crystal & case & method & remark & log_10 K (25 °C) & ΔG° of reaction at 25 °C [kJ mol⁻¹] \\
\hline
ligand exchange [Sn(OH)$_{4}$(H$_{2}$O)$_{2}$] + NO$_{3}$⁻ + H⁺ → [Sn(NO$_{3}$)(OH)$_{3}$(H$_{2}$O)$_{2}$] + H$_{2}$O in water & ligand, in any protonation state: nitrate & ωB97M-V/SMD//B3LYP-D4 with no outer waters and a literature proton hydration energy & not checked against measurements, and ωB97M-V/SMD's mean absolute error on binding constants is 8.1 log units & -0.4 & 2.1 \\